DFT results

r2SCAN0 predicts that GeSi2 (P-3m1) (+2.4% biaxial strain in the (0001) plane, other dimensions held) has a calculated smallest direct gap of 1.651 eV.

CAM-B3LYP gives RuIn3 (P42/mnm) (+1% biaxial strain in the (110) plane) a calculated smallest direct gap of 3.324 eV.

r²SCAN predicts that Mg₄SnS₂Se₃ (R3̄m, No. 166) has a calculated smallest direct gap of 2.245 eV.

M08-SO predicts that KAlTe₂ (P4₂/m, No. 84) (+3% biaxial strain in the (001) plane) has a calculated smallest direct gap of 4.783 eV.

PBEsol predicts that TlSbF₆ (R3̄m, No. 166) (started as C2/m) has a calculated smallest direct gap of 4.480 eV.

mBEEF predicts that C10H10Fe (P21/c) (at 1 GPa) has a calculated smallest direct gap of 3.107 eV.

DSH gives CCl₃F₃Si (C2/m, No. 12) (at 2 GPa) a calculated smallest direct gap of 10.36 eV.

DD-r2SCANH predicts that C17H10N5O8Se4 (P-1) (remark: doubtful: the k-mesh, or the interpolation on it, may be too coarse) has a calculated smallest direct gap of 1.582 eV.

sX-LDA predicts that W₃S₂Se₄ (P3m1, No. 156) (+1.5% uniaxial strain along [11-20], other dimensions held) has a calculated smallest direct gap of 0.961 eV.

r²SCAN gives BaAu₂P₄ (Fddd, No. 70) (at 6 GPa) a calculated smallest direct gap of 0.866 eV.

HSE06+D3(BJ) predicts that C₁₄H₄Te₁₂ (P1̄, No. 2) has a calculated smallest direct gap of 0.931 eV.

B1WC gives S (P2₁/c, No. 14) (at 4 GPa) a calculated smallest direct gap of 3.108 eV.

HSE06 gives AuAgCl6 (P312) (+0.75% biaxial strain in the (0001) plane) a calculated smallest direct gap of 1.376 eV, an energy relative to the unstrained cell of 0.159 meV/atom and a mean in-plane stress, positive in tension of 0.239 GPa.

HSE06 predicts that Au2SiSe2S (Cmc21) (remark: doubtful: it relaxed to a cell whose proportions differ from the given one's by over 8%) has a calculated smallest direct gap of 2.632 eV and a hole mass (harmonic mean over directions) of 0.832 m_e.

CAM-B3LYP predicts that MgHg2S3 (Cc) has a calculated smallest direct gap of 4.181 eV.

r2SCANh gives CsTl2NbTe4 (I-42m) a calculated smallest direct gap of 2.404 eV.